GaF3(01-12) at its fivefold site, ligand transfer F* + HCOOH → HCOO* + HF, which hands HCOO to a top Ga atom (originally bonded to 5 F), 2.01 nm² cell by RPBE//r²SCAN+rVV10 (remark: r2SCAN+rVV10 missed its lab check on barriers; a lower path may exist) -> activation energy from the adsorbed state 1.34 eV, transition state energy with respect to the separated reactants 0.44 eV, reverse activation energy from the adsorbed products 1.60 eV, maximum energy climb along the path through desorption, from any state to a later one 1.34 eV
reaction Ti(C6H6)2* → Ti(cyclo[CCHCHCHCHCH])(C6H6)* + H* on Si-terminated C54-TiSi2(111) precovered with 7.7 CH3 per nm², 1.82 nm² of surface per periodic cell by harmonic transition-state theory on RPBE//rev-vdW-DF2 (remark: the surface itself rearranges; the layer rearranges into a higher form than its reference, and a lower one may exist; the barrier may be too low, as DFT didn't follow the whole path; may be too fast, as any rise to the separated fragments isn't counted) -> log10 of the reactive sticking probability at 300 °C, assuming no blocking by the layer -46.0
hexagonal GaN (P63mc, no. 186), recoil event initiated on the nitrogen sublattice, wurtzite (B4), 4-fold coordinated by Ga, 192-atom box at 0 K, initial momentum tilted about 3° from [10-10] and 59° from the bond vector toward a neighbor, with the Ga atom 3.7 Å ahead lying 0.5 Å off the recoil axis, one simulation with 20.6 eV transferred to the struck atom by r²SCAN molecular dynamics -> PKA displacement at t = 2.67 fs 0.44 Å, PKA displacement at t = 4.02 fs 0.66 Å, PKA displacement at t = 5.39 fs 0.87 Å, PKA displacement at t = 8.28 fs 1.29 Å, PKA displacement at t = 11.4 fs 1.70 Å, PKA displacement at t = 17.7 fs 2.41 Å
a-In–Ga–Zn–O with cation ratio In:Ga:Zn = 2:3:1, Zn atom (neighbours O at 1.85, 1.93 and 2.28 Å; H at 1.64 Å; nearest metal Zn at 2.63 Å; 1.64 Å from the defect) at an O vacancy holding one H (charge -1; as H on metal; the missing O was bonded to 1 In, 1 Ga and 2 Zn; nearest metals Zn at 1.8 Å, Zn at 1.9 Å, Ga at 2.1 Å, In at 2.4 Å and In at 3.4 Å) by r2SCAN meta-GGA (remark: not checked against measurements; a learned potential made the glass; metals trap two of the electrons, and in HSE06 such forms are almost never as stable as charge +1; without the cell's charged background, about 0.2 eV higher per unit of positive charge; with the core hole its sign may differ) -> initial-state Zn 1s binding energy relative to the average for zinc in the defect-free film 0.85 eV, initial-state Zn 1s core-level binding energy shift relative to the same atom in the defect-free structure 0.86 eV
non-crystalline In-Zn oxide of metal composition In:Zn = 5:1, O atom (bonded to 3 In and 1 Zn; 3.12 Å from the defect) at interstitial H (charge -1; as H on metal; nearest metals Zn at 1.8 Å, In at 2.0 Å, In at 3.3 Å, In at 3.3 Å and In at 3.4 Å) by r2SCAN meta-GGA (remark: not checked against measurements; a learned potential made the glass; usually not the lowest form at this charge; without the cell's charged background, about 0.2 eV higher per unit of positive charge; with the core hole its sign may differ) -> initial-state O 1s binding energy relative to the average for oxygen in the defect-free film 0.25 eV, initial-state O 1s core-level binding energy shift relative to the same atom in the defect-free structure -0.19 eV
a-In–Ga–Zn–O with cation ratio In:Ga:Zn = 1:1:2, Zn atom (bonded to 5 O; 3.55 Å from the defect) at an O vacancy (charge 0; the missing O was bonded to 2 In, 1 Ga and 1 Zn; nearest metals Ga at 1.6 Å, In at 1.9 Å, Zn at 2.3 Å, In at 2.7 Å and Ga at 3.0 Å) by r2SCAN meta-GGA (remark: such values missed their lab check; a learned potential made the glass; includes a lasting rearrangement of the glass) -> QCC C_Q for Zn-67 17.1 MHz, η_Q 0.84
beta-N4Si3, Hf-vacancy pair (Hf_Si–V_N), N site in a shell of 3 Si, mean radius 1.74 Å, charge states -2 and -3 with net moments of 1 μB and 0 μB respectively by DD-r²SCAN -> (-2/-3) level relative to the valence band maximum 6.19 eV, (-2/-3) level's depth below the conduction band minimum 0.76 eV
Cl/Si0.5Ge0.5(100)-(2×1) at a coverage of 1 Cl per dimer atom, one impact of a neutral 50 eV Ar atom, incident at 75° from the normal, on a line that passes 1.85 Å from Cl 1.9 Å above the top and 1.08 Å from Cl 2.0 Å above the top, slab at 0 K, at the moment of the greatest force on the projectile by r²SCAN+rVV10 on r²SCAN geometries (remark: not checked against measurements; one trajectory, not a mean) -> E_pot − E_pot(slab at rest, projectile at ∞) 6.88 eV
AlN(10-10) with every surface Al capped by one NH2 and every surface N by one H, reaction N-H* + AlH3(NEtMe2) → N-AlH2(NEtMe2)* + H2 (first ligand exchange), calculated in a cell of 0.93 square nanometers by HSE06-D3(BJ)//r²SCAN+rVV10 (remark: r2SCAN+rVV10 missed its lab check on barriers; a higher saddle may lie on the way) -> activation energy from the adsorbed state 0.91 eV, TS energy relative to isolated reactants -0.22 eV, reverse activation energy relative to the adsorbed products 0.88 eV
gaseous AsN, name: arsenic mononitride by G0W0@ωB97X-D3(BJ)//ωB97X-D3(BJ) -> BE of occupied level 1 (levels counted from the highest, degeneracies grouped) 11.4 eV, BE of occupied level 2 (levels counted from the highest, degeneracies grouped) 11.5 eV, BE of occupied level 3 (levels counted from the highest, degeneracies grouped) 16.8 eV
amorphous Ga-Zn oxide (Ga:Zn = 2:1), Zn atom (bonded to 4 O; 3.95 Å from the defect) at interstitial H (charge -1; as H on metal; nearest metals Ga at 1.6 Å, Zn at 1.8 Å, Ga at 2.9 Å, Ga at 3.2 Å and Zn at 3.2 Å) by r2SCAN meta-GGA (remark: such values missed their lab check; a learned potential made the glass; usually not the lowest form at this charge) -> QCC C_Q for Zn-67 -24.9 MHz, η_Q 0.16
fluorinated anatase TiO2(001), with 4.7 terminal F per nm², after replacing 0.8 O per nm² by 2 F each, reaction O(surface) + 2 HF(g) → 2 F(surface) + H2O(g), 1.28 nm² cell by HSE06//r²SCAN+rVV10 (remark: not checked against measurements; a rebuilt layer, which a real surface needn't reach) -> mean ΔE_rxn from zero up to this coverage -1.14 eV